DFT results

NiCu3 [Pmm2, No. 25] | AM05 | formation energy: 0.03 eV per atom